r2SCAN meta-GGA predicts that La2Cu3Al5 (space group Ibam) has an elastic constant (C44) of 67.5 GPa, an elastic constant (C55) of 64.4 GPa and an elastic constant (C66) of 58.9 GPa.
r2SCAN meta-GGA predicts that LiKSi2O5 (space group P21) has an elastic constant (C46) of 2.6 GPa.